DFT results

r²SCAN+rVV10 run on NaMnCl4 (C2/c) finished: shear modulus G = 10 GPa, elastic modulus = 25 GPa
r2SCAN run on Cd4ZnO5 (R3m, No. 160) finished: shear modulus G = 17 GPa, elastic modulus = 49 GPa
r2SCAN run on Sc2Fe3Ir (P63/mmc, No. 194) finished: shear modulus G = 74 GPa, elastic modulus = 186 GPa
r2SCAN run on Y2Hf2O5Se2 (I4/mmm, No. 139) finished: shear modulus G = 57 GPa, elastic modulus = 148 GPa
r2SCAN run on Mg2SnGeN4 (I-42m, No. 121) finished: shear modulus G = 78 GPa, elastic modulus = 199 GPa
r2SCAN run on Zr3In (P63/mmc, No. 194) finished: shear modulus G = 45 GPa, elastic modulus = 119 GPa
r²SCAN+rVV10 run on Hg2ReO5 (P-1, No. 2) finished: shear modulus G = 11 GPa, elastic modulus = 29 GPa
r2SCAN run on cubic perovskite strontium chromite (Pm-3m, No. 221) finished: shear modulus G = 114 GPa, elastic modulus = 286 GPa